Formula, Symmetry, Case, Theory, Remark, Result, experimental value
TaMo15, "Pm-3m, #221", "+1.5% biaxial strain in the (001) plane, other dimensions held", HSE06, doubtful, E_strain 14.32 meV per atom, -
Hf3Ta4N7, "C2/m, #12", -, r²SCAN+SOC, -, E_f -1.4 eV/atom, -
Ni2InSn3, "P42/mcm, #132", -, PBEsol, -, bulk modulus K 95 GPa, -
HfGeSi2O8, "P3, #143", -, HSE06@PBE, -, computed VBM–CBM gap 6.4 eV, -
CrRu5Si4, P4/mmm, -, PBEsol, not the ground state; without LO-TO splitting, highest phonon wavenumber at q = 0 (without LO–TO splitting) 469 cm⁻¹, -
SnGe2Te3, P21/m, -, r²SCAN+rVV10, -, average volume per atom 30 Å^3/atom, -
Co2Ni2Cu3, Imm2, at 8 GPa, PBEsol, -, a-axis lattice constant 2.428 angstrom; b 3.513 angstrom; cell parameter along the c axis 17.06 angstrom; mass density 9.719 g/cm3; nearest-neighbor distance averaged over all atoms 2.422 angstrom; shortest Ni–neighbor distance in the first coordination shell 2.414 angstrom, -
BaTi2SnO6, "P4/mmm, #123", -, HSEsol, -, computed VBM–CBM gap 2.4 eV, -
Ca2LaInS4, "Cmmm, #65", -, r2SCAN, -, mass density 3.671 g/cm3; nearest-neighbor distance averaged over all atoms 2.914 angstrom, -
Al3P2As, "P3m1, #156", at 2 GPa, GW (G0W0@LDA), -, computed smallest direct gap 2.994 eV, -
PtCu3, "Pm-3m, #221", +2% biaxial strain in the (110) plane, HSE06, -, computed VBM–CBM gap 0.0 eV, "unstrained PtCu3 (ordered L1_2, Pm-3m): band gap 0 eV (metallic, no gap)"
SrCoMgGa2, "P4/mmm, #123", -, MACE-MPA-0 (machine-learned potential), -, bulk modulus K 55 GPa, -
Mg2AsN3, "Cmc21, #36", +1.12% shear strain between [100] and [001], r2SCAN, -, 50th-percentile optical transition energy 8.501 eV; E_strain 0.428 meV per atom; σ_shear 0.971 GPa, -
TiPt3Al5, Imm2, +1% uniaxial strain along [100], PBEsol, -, N(E) within ~0.2 eV of EF 0.581 states/eV per atom; E_strain 0.737 meV per atom; uniaxial stress (tension positive) 1.477 GPa, -
titanium dioxide, "P63/mmc, #194", -, HSE06, -, computed VBM–CBM gap 5.0 eV, "TiO2 (anatase, I41/amd): band gap 3.2 eV"
HgSb2SeSCl2, "Cm, #8", +2% biaxial strain in the (100) plane, DD-RSH-CAM, "doubtful: the step to a band edge, which was taken from another method's bands, may not hold here", computed VBM–CBM gap 1.9 eV, -
PuMg2, "Fd-3m, #227", -, LDA, -, lowest zone-center optical phonon frequency (negative if imaginary) 56.37 cm⁻¹, -
Pb3MgTeSSe2, "C2/m, #12", -, WC, -, computed VBM–CBM gap 0.6 eV, -
Ba4AsSe3, "Pm-3m, #221", -, PBEsol, -, average volume per atom 35 Å^3/atom, -
GeCSi6, "Cmm2, #35", -, PBEsol, -, average volume per atom 19 Å^3/atom, -
Sc5Ge3, "P63/mcm, #193", "+3% biaxial strain in the (0001) plane, other dimensions held", r²SCAN+SOC, -, E_strain 27.56 meV per atom; mean in-plane stress σ∥ (positive = tensile) 6.773 GPa, -
Au2Al2S3Te, "C2, #5", -, PBEsol, without LO-TO splitting, highest phonon wavenumber at q = 0 (without LO–TO splitting) 429 cm⁻¹, -
LaCoGe, "P4/nmm, #129", -1.5% biaxial strain in the (001) plane, r2SCAN, doubtful: it relaxed to a cell whose proportions differ from the given one's by over 8%, N(E) within ~0.2 eV of EF 0.756 states/eV per atom; spin polarization P close to the Fermi level -24.06 %; maximum local spin moment 1.270 μ_B; orbital moment m_orb of the most strongly magnetic element 0.055 μ_B; E_strain 3.409 meV per atom; mean in-plane stress σ∥ (positive = tensile) -1.099 GPa, -
BaCuSn2, "Cmcm, #63", -, LDA, doubtful: it includes the strain energy of another functional's geometry, E_f -0.5 eV/atom, -
IrAsTe, Pca21, -2.25% uniaxial strain along [010], r²SCANh, -, 50th-percentile optical transition energy 4.451 eV, -
Cd8SeS3Te4, C2, -, r2SCAN, -, electron effective mass 0.11 m0, -
CaMnCl4, P2/m, -, r²SCAN+rVV10, -, E_f -2.2 eV/atom, -
NiPt3Si8, "Pm-3m, #221", -, HSE03, -, computed VBM–CBM gap 0.0 eV, -
kesterite Cu2CdSnSe4, I-4, -, PBEsol+D3(BJ), -, computed VBM–CBM gap 0.0 eV, "Cu2CdSnSe4 (stannite, I-42m): band gap 0.9 eV (298 K)"
MgCuGaTe3, "Cm, #8", -, PET-OMat-S+D3(BJ) (machine-learned potential), -, E_f -0.4 eV/atom, -
MoPd3, "P63/mmc, #194", -, HSE06, -, computed VBM–CBM gap 0.0 eV, -
CaMgAg3AuIn2, "R3m, #160", R3m order with 50% unlike pairs, rMS-RPBEl, doubtful: it includes the strain energy of another functional's geometry, energy relative to the Cm ordering -11.78 meV per atom, -